Calculated properties

According to r2SCAN+rVV10, the etch step (*Si)3SiF + F2(g) → (*Si)2SiF2 + *SiF (F2 breaking the Si-Si back bond) on Si(111) terminated with one H per outermost Si atom (cell area 1.15 nm²) has a zero-point correction to the reaction energy (from the separated reactants to the product) of 0.08 eV.